{"compound": "Al on the Si site at the Σ11 (113)[1-10] symmetric tilt grain boundary in fluorite NiSi2", "system": "area per solute atom of 0.72 nm²", "method": "RPBE", "remark": "not checked against measurements", "solute binding energy at the most stable site relative to a substitutional site in bulk NiSi2, negative if bound [eV]": 0.04}